First-principles data

crystal & space group & system & functional & average volume per atom [Å³ per atom] \\
\hline
RaMgPH & P3m1 & - & PET-MAD-S 1.6+D3(BJ) (machine-learned potential) & 23.1 \\
SnPdSb & F$\bar{4}$3m, No. 216 & - & DFT (PBEsol) & 22.9 \\
Cs3RbS2 & P-4m2 & at 1.5 GPa & PET-OMat-S (machine-learned potential) & 41.1 \\
CsZnI3 & Cmc21 & - & r2SCAN meta-GGA & 45.0 \\